Simulation summary

Formula  Symmetry  Case  Method  Computed largest E_g near the Fermi energy [eV]  Computed HOMO-LUMO energy gap ΔE_HL [eV]
monoclinic CdZn4Te5  Cm, #8  -  r2SCAN+D4  1.587  1.587
RhSbS3  -  Ir_Rh in a sheet, 1 in 8  optPBE-vdW  0.346  0.346